ZrTiRh [#129] by r2SCAN meta-GGA -> V_zz(Zr) 0.69 ×10²¹ V/m², EFG asymmetry parameter η at the Zr site 0.00, absolute value of the nuclear quadrupole coupling constant of zirconium 2.95 MHz, highest ν_NQR(Zr) 0.885 MHz, V_zz(Ti) 0.75 ×10²¹ V/m², EFG asymmetry parameter η at the Ti site 0.00